Task: estimate the RPBE//r2SCAN+rVV10 result for the removal of one surface atom as Au(g) on Au(111) surface carrying 13.7 adsorbed oxygen atoms per nm², with no termination before adsorption (surface area of 0.87 nm² per cell) (remark: not checked against measurements; a rebuilt layer, which a real surface needn't reach; an upper bound).
Answer: lowest-energy removal cost among the sites examined, any ligands taken off the surface 2.74 eV

Task: estimate the PBEsol at r2SCAN's lattice result for interstitial H next to interstitial H in zinc-blende GaSb (F-43m) (charge 0, C1 but nearly Cs symmetry).
Answer: hydrogen–hydrogen bond distance in the defect centre (cell of 64 sites, Brillouin zone sampled at one point) 0.784 Å

Q: What does rev-vdW-DF2 give for the reaction Rh(hfac)(CO)2* → Rh(hfac)(CO)* + CO* on Rh(111) precovered with 11.4 Al per nm² (1.57 nm² cell, hfac: hexafluoroacetylacetonate) (remark: the layer has a lower arrangement that the search missed; the surface itself rearranges; the search may have missed a lower arrangement of the layer)?
A: The length of the breaking Rh-C bond in the transition state is 2.64 Å, the TS imaginary mode frequency with a frozen slab (absolute value) is 109 cm-1, the transition-state net Bader charge of the adsorbate is -4.09 e and the E_ZPE(TS) − E_ZPE(IS) is -0.03 eV.

Q: What does PBE0-D3(BJ)/SMD//B3LYP-D4 give for the breaking of the Si-N bond in a cluster model of SiCN, Si(CH2SiH3)(OH)2-NHSiH3, on reaction with H2F3⁻ in the aqueous phase (3 extra explicit H2O, [etchant] = 1 M, associative pathway) (remark: this method missed its lab check; in ωB97M-V/SMD it lies below a neighboring minimum, so is no barrier from that side)?
A: The ΔG_TS2 relative to the free reactants (Si-N breaking, T = 25 °C) is 7.8 kJ/mol.

Q: What does r2SCAN on r2SCAN+rVV10 geometries give for a surface O atom (bonded to 3 Cu, and to Ga of the adsorbate; 0.4 Å below the adsorbate-free surface's top heavy atom) beside reacted GaEt3 (split into C4H10Ga (on O) and C2H5CuO (with CuO from the slab, with no bond to the surface)) on pristine Cu2O (111) facet (adsorbed at an areal density of 0.81/nm²) (remark: another termination may be more stable; the surface is metastable, as it has a lower form; includes a rearrangement of the slab; other products may be lower)?
A: The ground-state QTAIM charge of O is -1.15 e and the final-state partial charge on O from Bader analysis, including the charge of the core hole is -0.76 e.

Q: What does DD-RSH-CAM give for interstitial O in Ge4SeS3 (P-1) (an ordered alloy) (remark: a lower state may be missing; this method missed its lab check)?
A: The (0/2−) CTL above the VBM is 1.15 eV and the (0/2−) CTL below the CBM is 0.42 eV.

Task: estimate the LAK on r2SCAN geometries result for an O atom (bonded to 2 In and 1 Ga; 3.89 Å from the defect) at an O vacancy holding two H (charge +2; as one H on metal and a hydroxyl; the missing O was bonded to 1 In and 2 Ga; nearest metals Ga at 1.9 Å, In at 1.9 Å, Ga at 3.1 Å, Ga at 3.2 Å and Ga at 3.6 Å) in amorphous oxide with a metal composition of In:Ga:Zn = 2:3:1 (remark: such values missed their lab check; a learned potential made the glass; includes a lasting rearrangement of the glass).
Answer: ¹⁷O NMR quadrupolar coupling parameter C_Q 4.45 MHz

Task: estimate the HSE06 ΔSCF result for a Hf atom (bonded to 6 O at 1.99 to 2.31 Å; 5.5 Å from the defect's centre; 1.4 Å into the orthorhombic Hf0.5Zr0.5O2 from the interface) at an O vacancy with added 2 H (charge +4; 0.4 Å into the amorphous SiO2 from the interface) in a stack of o-Hf0.5Zr0.5O2(100) on a-SiO2 (remark: atoms' shifts narrowly missed their lab check; one small model of the interface; the alloy is an ordered stand-in; the passivant doesn't stay bonded at the defect; the frozen core made Hf's shifts 21% too large in test molecules).
Answer: ΔEB(Hf 4f) relative to the mean defect-free o-Hf0.5Zr0.5O2 line 0.92 eV

Q: What does r2SCAN+rVV10 give for the reaction Si-H* + SiH2(NMe2)2 → Si-SiH2(NMe2)* + HNMe2 (ligand exchange on a hydrogen-ended surface) on dimerized silicon (100)-(2×1) with one Si–H bond per dimer atom (in-plane supercell area of 1.18 nm²) (remark: so low a frequency is only rough)?
A: The TS imaginary frequency (lower bound) is 36 cm-1.

Task: estimate the PBE0-D3(BJ)/SMD//B3LYP-D4 result for the aqueous Si-Si bond oxidation reaction Si(SiH3)(OH)2-SiH3 + H2O2 (cluster model of silicon) (4 more waters included explicitly, 1 mol dm⁻³ etchant, oxidation proceeds stepwise) (remark: this method missed its lab check; the change with temperature is unreliable).
Answer: log10 k (Eyring, per bond, k in s⁻¹, 80 °C, 1 M etchant) 0.1

Q: What does transition-state theory on rev-vdW-DF2//r2SCAN+rVV10 give for the etch step (*O)SiF3 + HF(g) + HF(g) → *OH + HF(g) + SiF4(g) (HF breaking the last Si-O back bond, with a second HF as the proton's relay; once the site has reacted with 2 HF) on a-SiO2 with F at an areal density of 4.1 × 10¹⁴ cm⁻² (initial d(Si-F) = 1.56, 1.57, 1.57 Å and d(Si-O) = 1.60 Å at the reacting Si, 1.60 Å bond broken, cell area 1.45 nm²) (remark: r2SCAN+rVV10 missed its lab check on barriers; one patch of a glass that a learned potential made; one site of one small amorphous model; the surface is metastable, as it has a lower form)?
A: The base-10 logarithm of the first-order rate constant in s⁻¹ for reaction of the adsorbed reactant at 25 °C is -8.2, the base-10 logarithm of the first-order rate constant in s⁻¹ for reaction of the adsorbed reactant at 250 °C is -0.2 and the base-10 logarithm of the first-order rate constant in s⁻¹ for reaction of the adsorbed reactant at 600 °C is 4.1.

Q: What does r²SCAN give for a pair made of Be substituting for Ga and a missing As atom in CuAu-I ordered InGaAs2 (In and Ga in alternate (001) planes (the real alloy is mostly random), charge +2, atom: In with 3 As at 2.57 to 2.58 Å, 3.1 Å from the defect)?
A: The In Bader charge q (ground state) is 0.66 e and the defect-induced change in the Bader charge on indium is -0.05 e.

Q: What does LAK ΔSCF on r2SCAN geometries give for a Ga atom (neighbours O at 1.81, 1.83, 1.87 and 1.99 Å; nearest metal In at 3.04 Å) in amorphous oxide with a metal composition of In:Ga:Zn = 3:2:1 (melt-quench model no. 3, without defects) (remark: not checked against measurements; a learned potential made the glass)?
A: The Ga 2p XPS binding energy shift vs. the mean over Ga atoms in the defect-free film is 0.32 eV.

Q: What does RPBE on rescaled r2SCAN geometries give for a free-standing [100] NW (diameter 1.15 nm) of Al3Hf (I4/mmm) (tI8 D0₂₂ lattice, 24 atoms per period along the axis, as Al18Hf6) (remark: this method missed its lab check on elements' work functions; partly reconstructed from the ideal cut)?
A: The Φ is 3.79 eV.

Q: What does binary-encounter-Bethe (BEB) theory on G0W0 levels//ωB97X-D3(BJ) give for gaseous CHF2CF2CH2F (name: 1,1,2,2,3-pentafluoropropane) (remark: not checked against measurements)?
A: The Maxwellian electron-impact ionization rate coefficient at Te = 2 eV is 3.2e-17 m³/s, the Maxwellian electron-impact ionization rate coefficient at Te = 3 eV is 5.1e-16 m³/s, the Maxwellian electron-impact ionization rate coefficient at Te = 5 eV is 5.8e-15 m³/s and the Maxwellian electron-impact ionization rate coefficient at Te = 10 eV is 4.7e-14 m³/s.

Q: What does RPBE//rev-vdW-DF2 give for the reaction (EtCp)* → cyclo[C(CHCH3)CHCHCHCH]* + H* on Co/Si-terminated CoSi2(110)?
A: The forward barrier Ea,fwd, referenced to the adsorbed reactant is 0.58 eV.

Task: estimate the GGA-PBEsol result for an isolated Ti adatom on Ir(100) (remark: the same calculation in r2SCAN+rVV10 missed its lab check on barriers).
Answer: adatom migration barrier for hopping in the most favorable direction 1.007 eV and exchange diffusion barrier with a surface atom 1.725 eV

Q: What does binary-encounter-Bethe (BEB) theory on G0W0 levels//ωB97X-D3(BJ) give for gaseous Nb(NH2)3 (name: triamidoniobium) (remark: not checked against measurements)?
A: The maximum of the total ionization cross section σ_ion(E) for electron collisions is 15.6 Å² and the electron kinetic energy at the ionisation cross-section peak (E_peak) is 70 eV.

Q: What does rev-vdW-DF2//r2SCAN+rVV10 give for the etch step (*N)2SiF2 + HCl(g) → (*N)SiClF2 + *NH (HCl breaking the Si-N back bond; once the site has reacted with 1 HF) on β-Si3N4(10-10) (NH2: 4.5 nm⁻², NH: 4.5 nm⁻²) (simulation cell of 1.32 nm²) (remark: not checked against measurements; other bonds change too)?
A: The ΔEr for the best of the sites examined (separated reactants to product) is -0.56 eV.

Q: What does r²SCAN give for an O atom (bonded to 3 Ga; 3.80 Å from the defect) at an O vacancy (charge +2; the missing O was bonded to 2 Ga and 1 Zn; nearest metals Ga at 2.1 Å, Ga at 2.5 Å, Zn at 2.6 Å, Ga at 2.9 Å and Ga at 3.3 Å) in amorphous Ga-Zn-O with Ga:Zn = 5:1 (remark: not checked against measurements; a learned potential made the glass; includes a lasting rearrangement of the glass; without the cell's charged background, about 0.2 eV higher per unit of positive charge; with the core hole its sign may differ)?
A: The O 1s BE shift (initial state only) vs. mean O BE of the defect-free film is 0.43 eV and the O 1s binding energy shift in the initial-state approximation, relative to the same atom without the defect is -0.16 eV.

Q: What does r2SCAN+rVV10 give for a lone Al ad-atom directly on MgO(100), with no layer in between?
A: The d_min(adatom–O) at the lowest-energy adsorption site is 1.88 Å, the Δz from the clean surface's topmost atom, at the most stable binding site is 2.07 Å, the Bader charge q in the most favorable site is 0.16 e and the size of the adatom's Hirshfeld spin moment at its lowest-energy binding site is 0.54 μB.

Q: What does HSE give for Mn on Ge's site in diamond-cubic Ge (Fd-3m) (at the measured lattice, charge -1, spin 2, about Cs symmetry, nucleus: Ge with 3 Ge at 2.43 to 2.45 Å and 1 Mn at 2.50 Å, 2.5 Å from the atom with the most spin) (remark: the isotropic part lacks core polarization)?
A: The ⁷³Ge A-tensor principal component with the smallest absolute value is 10.0 MHz, the ⁷³Ge principal hyperfine coupling constant of intermediate magnitude is 10.1 MHz and the ⁷³Ge A-tensor eigenvalue of largest magnitude is 19.0 MHz.

Q: What does r2SCAN+rVV10//rev-vdW-DF2 give for the reaction CH3OH* → CH3O* + H* on Ru(10-15) precovered with 1.2 chd per nm² (1.69 nm² cell, chd: 1,3-cyclohexadiene) (remark: the same calculation in rev-vdW-DF2 missed its lab check on clean surfaces' barriers; the clean surface's cell may differ in width)?
A: The ΔETS relative to the clean surface (gas-phase reference for both) is 0.38 eV.

Q: What does GGA-PBEsol give for polar o-HfO2 with 6.25% of the cations replaced by Er and 1.56% of the O sites left vacant as compensation (+2% biaxially strained (111) film, disorder represented by a single Hf30Er2O63 SQS, concerted polarization flip, polar and spacer layers exchanging roles) (remark: the same calculation in r2SCAN+rVV10 missed its lab check; another path to the same state is lower; real films switch at far lower fields)?
A: The forward-switching intrinsic Ec, from the steepest gradient of the energy–polarization path is 15.9 MV/cm and the backward-switching intrinsic Ec, from the steepest gradient of the energy–polarization path is 13.2 MV/cm.

Task: estimate the ωB97M-V/SMD//B3LYP-D4 result for the second transition state in the aqueous cleavage of the Si-O bond of Si(NH2)2(OH)-OSiH3 (a cluster model of silicon oxynitride) by HO2⁻ (keeping its O-O bond) (3 further explicit waters, etchant at 1 mol/L, associative path; at this point: H transfer).
Answer: Wiberg bond index of the Si–O bond to the leaving group 0.54, intrinsic atomic orbital (IAO) charge on the Si center 1.78 e and leaving O atom charge (IAO) -1.05 e

Task: estimate the BEEF-vdW on rescaled rev-vdW-DF2 geometries result for out-diffusion of H toward the ferromagnetic Co(0001) surface (H coverage 14.7 atoms/nm² (7 per cell), most weakly bound atom moving from its most stable subsurface site (depth ≤ 2.15 Å) to its most stable surface site, the rest staying adsorbed) (remark: not checked against measurements; the saddle leads to a state with another adatom moved).
Answer: zero-point-exclusive overall barrier height 0.21 eV

Task: estimate the GGA-PBEsol result for polar o-Hf0.75Zr0.25O2 with 6.25% of the cations replaced by Ge (fully relaxed, single Hf23Zr7Ge2O64 SQS) (remark: not checked against measurements).
Answer: unit-cell dimension a 5.261 Å, lattice constant b 5.006 Å and lattice constant c 5.038 Å

Q: What does ωB97X-D3(BJ) give for gaseous LaH(OiPr)2⁻ (doublet, anion of: hydridodiisopropoxolanthanum)?
A: The stockholder (Hirshfeld) charge on La is 0.15 e, the Hirshfeld charge of the lone H atom attached to the central La atom is -0.32 e, the Hirshfeld charge on each isopropoxo ligand is -0.41 e, the Hirshfeld spin population ρ_spin(La) is 0.95, the unpaired spin population on the terminal H of the central La from Hirshfeld analysis is 0.01 and the Hirshfeld spin population on each isopropoxo ligand is 0.02.

Task: estimate the PBEsol on HSE06 geometries result for Hg substituting for Ga in wurtzite GaN (charge 0, spin 1/2, about Cs symmetry, nucleus: Hg with 4 N at 2.17 to 2.32 Å, part of the defect, 2.32 Å from the atom with the most spin).
Answer: Voronoi atomic spin population ρ 0.068 electrons

Task: estimate the HSEsol result for a pair made of In substituting for Sn and Sb substituting for Sn in rutile SnO2 (P42/mnm) (lowest-energy configuration for each charge state) (remark: the supercell may bias an open shell's anisotropy; not checked against measurements).
Answer: dΔE_f/dε for (001) in-plane biaxial strain (positive in tension), q = +1, εF = 0 at the VBM -22 meV/% and linear coefficient of E_f(ε) for uniaxial stress in the [100] direction, ε > 0 in tension, charge state +1, εF at the VBM -4 meV/%

Q: What does r2SCAN + T-matrix and Boltzmann transport give for Si at an interstitial site in monoclinic Ga2O3 (charge +4, defect conc. 1E20 cm-3, w/o free-carrier scattering) (remark: this method missed its lab check on dopants that give free carriers; the defect's scattering is probably a little low; rough, as a distortion around the defect is nearly unstable)?
A: The ⟨τph-def⁻¹⟩ at 1.5 THz (IFC perturbation only) is 200 ns⁻¹, the ⟨τph-def⁻¹⟩ at 2 THz (IFC perturbation only) is 200 ns⁻¹, the ⟨τph-def⁻¹⟩ at 3 THz (IFC perturbation only) is 320 ns⁻¹, the ⟨τph-def⁻¹⟩ at 4 THz (IFC perturbation only) is 230 ns⁻¹ and the ⟨τph-def⁻¹⟩ at 6 THz (IFC perturbation only) is 220 ns⁻¹.

Task: estimate the optB88-vdW on rev-vdW-DF2 geometries result for an ordered monolayer of the aminosilane C15H33NSi (O-H* + R-SiMe2(NMe2) → O-SiMe2R* + HNMe2, R = undec-10-enyl) on surface-hydroxylated alpha-Al2O3(0001) with bridged OH groups at an areal density of 15.3 nm⁻² (surface density 3.41 molecules per nm², 2 in each cell) (remark: this kind of calculation missed its lab check; such changes were mostly too negative).
Answer: coating-induced vacuum level shift without band bending 0.76 eV